First-principles data

Cmcm MgTi2O5(110) on Pca21 ZrO2(100) was studied in r2SCAN+rVV10, where its separation work equals 1.50 J/m², its closest atomic contact across the interface equals 1.90 Å and its interface dipole barrier equals -0.913 eV.
Within r2SCAN+rVV10, Nb2AlC (0001) deposited on GaP (110) (remark: this method failed a lab check: work of separation) is found to have a separation work of 3.45 J/m².
Within r2SCAN+rVV10, Ag (100) deposited on LaPd3 (100), fit 3 is found to have a separation work of 3.25 J/m², a closest atomic contact across the interface of 2.79 Å and a contact potential difference V_CPD of -0.516 eV.
Ag (110) deposited on ZrMo2O8 (001) was studied in r2SCAN+rVV10 (remark: this method failed a lab check: work of separation), where its separation work equals 0.667 J/m².
Within r2SCAN+rVV10, InAs (100) deposited on YInO3 (10-10) is found to have a separation work of 1.20 J/m², a closest atomic contact across the interface of 2.12 Å and an interface dipole barrier of 1.03 eV.
KMgF3 (100) deposited on Ge (110), fit 3 was studied in r2SCAN+rVV10, where its separation work equals 0.252 J/m², its closest atomic contact across the interface equals 2.96 Å and its interface dipole barrier equals 0.0541 eV.
Within r2SCAN+rVV10, Pm-3m SrHg(110) on Fm-3m Cu(111), fit 4 is found to have a separation work of 2.07 J/m², a closest atomic contact across the interface of 2.58 Å and a contact potential difference V_CPD of -1.93 eV.
Within r2SCAN+rVV10, Mo5Si3 (101) deposited on Ti2GaC (0001) is found to have a separation work of 4.57 J/m², a closest atomic contact across the interface of 2.40 Å and a contact potential difference V_CPD of -0.133 eV.